{"compound": "beta-gallium(III) oxide", "system": "pair made of a Ga monovacancy and a substitutional N impurity at the O site (V_{Ga}–N_{O}), Ga site with 4 O neighbours at a mean 1.84 Å and O site with 3 Ga neighbours at a mean 1.87 Å, magnetic moment 1 μ_B at q = -1 and 0 μ_B at q = -2, metastable configuration at q = -2", "method": "HISS", "remark": "one charge is never the lowest (negative U); the host also self-traps holes; such values missed their lab check", "spectral width of the emission at T = 0 K (h⁺ capture, initial q = -2) [eV]": 0.53}
{"compound": "AlGa3P4", "space_group": "P-43m, No. 215", "system": "substitutional Rh impurity at the Al site (Rh_{Al}), chemically ordered alloy", "method": "r2SCAN meta-GGA", "remark": "this charge state isn't settled", "nearest-neighbour distance d_NN of Rh (neighbour: P), charge -1 [Å]": 2.33, "Δr(Rh) from the lattice site, q = -1 [Å]": 0.01, "nearest-neighbour distance d_NN of Rh (neighbour: P), charge -2 [Å]": 2.30, "Δr(Rh) from the lattice site, q = -2 [Å]": 0.17}
{"compound": "orthorhombic MgZnO2 (Pmc2₁) doped with In at 3.12% of the Zn sites, i.e. 6.6×10²⁰ In per cm³", "system": "atomically ordered alloy, neutral dopants on a regular lattice, r2SCAN cell of the dopant-free crystal, SOC off", "method": "TASK on r2SCAN geometries", "remark": "not checked against measurements", "rigid-band Fermi level above the CBM of the pristine host at the same electron density [eV]": 0.687, "Fermi-level density of states N(E_F) for the same number of electrons in rigid host bands [per eV per cm³]": 1.6e+21}
{"compound": "dissociation step *SiH(CH3)3 → *SiH(CH3)2 + *CH3 on O/Mo(110) with 10.7 O atoms per nm² already on the surface", "system": "simulation cell of 1.12 nm² in the surface plane", "method": "harmonic transition-state theory on r2SCAN+rVV10//rev-vdW-DF2", "remark": "the same calculation in rev-vdW-DF2 missed its lab check on clean surfaces' barriers; the layer has a lower arrangement that the search missed; a lower path, on which other bonds change too, may exist; may be too fast, as any rise to the separated fragments isn't counted; further bonds break past the saddle", "log10 k_f(200 °C) in s⁻¹": -6.9, "log10 k_f(300 °C) in s⁻¹": -3.7, "log10 k_f(400 °C) in s⁻¹": -1.4, "log10 of the reactive sticking probability at 300 °C, assuming no blocking by the layer": -9.0}
{"compound": "step Ru(1,3-CHD)* ⟶ Ru(cyclo[CH2CHCHCHCHCH])* + H* on the (10-15) surface of Ru", "system": "chd: 1,3-cyclohexadiene", "method": "harmonic transition-state theory on optB88-vdW//rev-vdW-DF2", "remark": "the same calculation in rev-vdW-DF2 missed its lab check on barriers; an adsorbate's ring lies on the surface, and has nearly left its metal", "log10 k_b (s⁻¹ per site, unit coverages) at 300 °C": 6.1}
{"compound": "amorphous multicomponent oxide with In, Ga and Zn cations in a mole ratio of 3:2:1", "system": "O atom (bonded to 2 In and 1 Ga; 2.76 Å from the defect) at an O vacancy (charge +2; the missing O was bonded to 1 In, 2 Ga and 1 Zn; nearest metals In at 2.3 Å, Zn at 2.4 Å, Ga at 2.6 Å, Ga at 2.7 Å and Ga at 3.1 Å)", "method": "r2SCAN meta-GGA", "remark": "such values missed their lab check; a learned potential made the glass", "¹⁷O quadrupolar coupling constant C_Q [MHz]": 5.81, "electric field gradient asymmetry parameter": 0.28}
{"compound": "cubic diamond (carbon)", "system": "pair made of substitutional N and substitutional Mg (N_{C}–Mg_{C}), charge +1, spin 1, about C3v symmetry, nucleus: C with 3 C at 1.48 to 1.49 Å and 1 Mg at 1.87 Å, with the most spin, mean of 3 alike", "method": "HSE06 hybrid DFT", "principal ¹³C hyperfine coupling constant of smallest magnitude [MHz]": 5.15, "principal ¹³C hyperfine coupling constant of intermediate magnitude [MHz]": 5.68, "¹³C hyperfine principal value A_zz (largest in magnitude) [MHz]": 81.3, "core contribution to A_iso(¹³C) [MHz]": -29.8}
{"compound": "single-layer PtSe2 stacked on polar single-layer CuGaP2Se6", "system": "PtSe2(√3×√3)/polar layer(1×1), interlayer twist 30°, polar layer strained to commensurability, its Cu-free face at the interface, its dipole away from the interface", "method": "r2SCAN+rVV10", "remark": "not checked against measurements", "valence band maximum relative to the vacuum above (at 0.73 of the way from Γ to M in the supercell's folded zone) [eV]": -5.947, "layer 1 character of the valence-band maximum (bottom layer = 1) [%]": 14, "layer 2 character of the valence-band maximum (bottom layer = 1) [%]": 86, "E_CBM − E_vac (top-side vacuum, Γ of the supercell BZ) [eV]": -4.996, "layer 1 contribution to the CBM (layers counted from the bottom) [%]": 96, "layer 2 contribution to the CBM (layers counted from the bottom) [%]": 4}
{"compound": "second transition state in the aqueous oxidation of the Si-Si bond of SiF2-Si on an edge of a ten-atom cage cut from silicon and capped with H, as on a (100) face (a cluster model of silicon) by H2O2 with NH3", "system": "3 further explicit waters, etchant at 1 mol/L, its parts already together, multistep oxidation; at this point: Si-O forms, Si-Si breaks and O-O breaks", "method": "B3LYP-D4/C-PCM", "internuclear distance of the scissile Si–Si bond to the leaving group [Å]": 2.483, "magnitude of the imaginary vibrational frequency [cm-1]": 257}
{"compound": "quartz-type germania", "system": "Ar interstitial (Ar_{i})", "method": "HSE06 hybrid DFT", "remark": "the carriers may be the host's own; a lower state may be missing; the guest may have taken a host atom's site; the host's gap may be too narrow; this method missed its lab check", "(2+/0) defect level above the top of the valence band [eV]": 1.25, "(2+/0) defect level below the bottom of the conduction band [eV]": 4.33}
{"compound": "initially bare TiN(100), with N replaced by 2 O at 1.4 per nm²", "system": "recoil ejection of TiO from the surface, outward normal recoil on the TiO moiety as a whole, bridging ligands shared with neighbours included, surface coordination 4 Ti-N/4 O-Ti, Ti 2.24 Å down from the highest atom, 0.71 nm² surface cell, 0 K", "method": "r2SCAN molecular dynamics", "remark": "not checked against measurements; may be off, as the trajectory didn't conserve energy well; the threshold for a recoil of one of its atoms alone could be quite different", "threshold recoil energy E_th [eV]": 12.1, "E_th(recoil)/E_removal(frozen atoms)": 0.92}
{"compound": "the reaction Si2H6* → 2 SiH3* on Ni/Si-terminated NiSi(111) precovered with 2.6 PF3 per nm²", "system": "1.16 nm² cell", "method": "optB88-vdW//rev-vdW-DF2", "remark": "the same calculation in rev-vdW-DF2 missed its lab check on clean surfaces' barriers; the surface itself rearranges; the layer rearranges into a higher form than its reference, and a lower one may exist; it binds differently on the clean surface", "transition-state energy relative to that on the clean surface, both referenced to the gas phase [eV]": 0.07}
{"compound": "the aqueous oxidation of the Si-Si bond of SiH(OSiH3)2-SiH3 (a cluster model of silicon's native oxide) by H2O2 with NH3", "system": "3 further explicit waters, etchant at 1 mol/L, its parts already together, multistep oxidation", "method": "ωB97M-V/SMD//B3LYP-D4", "remark": "this method missed its lab check; rough, as its top isn't a saddle", "ΔG‡(25 °C, largest rise from reactants or any earlier minimum) [kJ mol⁻¹]": 57.4, "log10(k_Eyring/s⁻¹) per bond at 25 °C with 1 mol/L pre-associated etchant": 2.7}
{"compound": "InGaZnO4 (amorphous, quench rate = 3 K/ps)", "system": "O atom (neighbours Ga at 1.74 Å (which has 3 O), Zn at 1.95 Å (4 O), Zn at 2.00 Å (4 O); 3.03 Å from the defect) at an O vacancy (charge +2; the missing O was bonded to 1 In, 1 Ga and 1 Zn; nearest metals Zn at 2.2 Å, Ga at 2.5 Å, In at 2.7 Å, Ga at 3.2 Å and In at 3.4 Å), spectral broadening 1 eV, measured ZnO peak used as the energy calibration standard", "method": "r2SCAN with a full core hole", "remark": "such values missed their lab check; a learned potential made the glass", "E_onset (O K-edge, σ = 0.25 Mb) [eV]": 531.15, "O K-edge XAS intensity-weighted average energy (IWAE, 528–548 eV) [eV]": 538.70, "O K-edge NEXAFS peak position (1st of 4) [eV]": 533.0, "O K-edge absorption peak energy (2nd of 4 peaks) [eV]": 534.9, "O K-edge absorption peak energy (3rd of 4 peaks) [eV]": 537.1, "4th peak energy in O K-XANES (of 4 peaks) [eV]": 543.2}
{"compound": "amorphous multicomponent oxide with In, Ga and Zn cations in a mole ratio of 3:1:1", "system": "O atom (bonded to 1 In, 1 Ga and 2 Zn at 1.87 to 2.27 Å), melt-quench model no. 5, without defects", "method": "r2SCAN meta-GGA", "remark": "such values missed their lab check; a learned potential made the glass", "¹⁷O quadrupolar coupling constant C_Q [MHz]": 2.51, "electric field gradient asymmetry parameter": 0.33}
{"compound": "sphalerite-structure AlN:(Mg,Ge) with 25 at.% Mg and 25 at.% Ge relative to all cations", "system": "fully relaxed Al24Mg12Ge12N48 supercell, one special quasi-random structure", "method": "r2SCAN+rVV10", "effective coordination number of Al": 3.9, "average bond length l_av of Al [Å]": 1.890, "effective coordination number of Ge": 3.9, "average bond length l_av of Ge [Å]": 1.876, "effective coordination number of Mg": 3.9, "average bond length l_av of Mg [Å]": 2.035}
{"compound": "AlN(0001), with three F for every four top Al atoms", "system": "surface Al atom (bonded to F and 3 N; 1.7 Å below the adsorbate-free surface's top heavy atom; one of 2 alike) beside reacted InMe3 (split into C2H6In (on Al and F) and CH3 (on Al)), coverage 1.00 per nm²", "method": "r2SCAN on r2SCAN+rVV10 geometries", "remark": "the slab has an unscreened polarization field; other products may be lower", "atoms-in-molecules (AIM) charge on Al in the ground state [e]": 2.43, "final-state Bader charge of Al, including the core-hole charge [e]": 2.79, "max–min spread in initial-state Al 2p3/2 chemical shifts among like atoms [eV]": 0.11}
{"compound": "a-InGaO (In:Ga = 1:2)", "system": "O atom (bonded to 1 In and 2 Ga; 3.53 Å from the defect) at interstitial H (charge -1; as H on metal; nearest metals Ga at 1.8 Å, In at 2.1 Å, In at 2.4 Å, In at 3.3 Å and Ga at 3.5 Å)", "method": "LAK on r2SCAN geometries", "remark": "such values missed their lab check; a learned potential made the glass; usually not the lowest form at this charge; includes a lasting rearrangement of the glass", "¹⁷O quadrupolar coupling constant C_Q [MHz]": 4.92}
{"compound": "S migration toward the Si-terminated (011) face of PtSi from below", "system": "axis convention b < a < c, θ(S) = 1.3 nm⁻², hop from the preferred site 0–2.37 Å deep to the preferred adsorption site", "method": "RPBE + harmonic transition-state theory on rescaled rev-vdW-DF2 geometries and vibrations", "remark": "not checked against measurements; a host atom moved far off its site; metastable, as a structure with a displaced host atom lies lower; the saddle leads to a state with a displaced host atom", "log10 k (k in s⁻¹) at 200 °C": 12.3, "log10 k (k in s⁻¹) at 300 °C": 12.4, "log10 k (k in s⁻¹) at 400 °C": 12.5}
{"compound": "hexagonal La2O3", "space_group": "P-3m1", "system": "vanadium (V, which isn't a vacancy) on La's site, net spin 2 μB at charge 0 and 3 μB at charge -1", "method": "DD-r2SCAN + one-dimensional multiphonon theory with HSE06 coupling", "remark": "one vibration describes it poorly; from an extrapolated curve; other routes probably dominate; such values missed their lab check badly, and real capture can be far faster", "electron trapping cross-section at room temperature, direct multiphonon mechanism, trap charge 0 before capture [cm²]": 1.6e-17}
{"compound": "a-InZnO (In:Zn = 1:5)", "system": "Zn atom (bonded to 5 O; 2.33 Å from the defect) at interstitial H (charge +1; as a hydroxyl; nearest metals Zn at 2.2 Å, Zn at 2.3 Å, Zn at 2.5 Å, Zn at 2.8 Å and Zn at 2.9 Å)", "method": "HSE06 on r2SCAN geometries", "remark": "such values missed their lab check; a learned potential made the glass", "⁶⁷Zn NMR quadrupolar coupling parameter C_Q [MHz]": 22.2}
{"compound": "isolated Zn adatom at the B-type step (triangular microfacet) on Hf(0001)", "method": "GGA-PBEsol", "minimum Hf distance at the step's foot [Å]": 2.70, "magnitude of the Hirshfeld-partitioned spin moment at the step foot [Bohr magnetons]": 0.00}
{"compound": "α-quartz silicon dioxide", "system": "pair made of a substitutional Sn impurity at the Si site and a substitutional C impurity at the Si site (Sn_{Si}–C_{Si}), most stable configuration of each charge state", "method": "HSE06 hybrid DFT", "remark": "the supercell may bias an open shell's anisotropy; not checked against measurements", "lowest of the three principal elastic dipole components, charge +1, Fermi level pinned to the VBM (positive = lattice dilation) [eV]": -7.6, "intermediate principal component of the defect elastic dipole in charge state +1, Fermi energy at the valence-band maximum, positive for a defect that expands the host [eV]": 0.1, "maximum eigenvalue of the elastic dipole tensor P_ij for q = +1 and E_F = E_VBM (positive = expansive) [eV]": 6.4}
{"compound": "gaseous SiH2(N(CH3)2)(OCH(CH3)2)", "method": "ωB97X-D3(BJ)", "dipole moment [D]": 1.91}